Calculated properties

At the rev-vdW-DF2 level, RuCl4 adsorbed on Ru/Si-terminated CsCl-type RuSi(110) precovered with 7.2 CH3 per nm² (0.97 nm² cell) (remark: the surface itself rearranges; the layer rearranges into a higher form than its reference, and a lower one may exist) shows a shortest bond from adsorbate Ru to surface Si of 2.49 Å, a shortest bond from adsorbate Ru to surface Ru of 2.90 Å, a shortest bond from adsorbate Cl to surface Ru of 2.44 Å, a shortest bond from adsorbate Cl to surface Si of 2.67 Å and a longest Ru-Cl bond length within the adsorbate of 2.46 Å.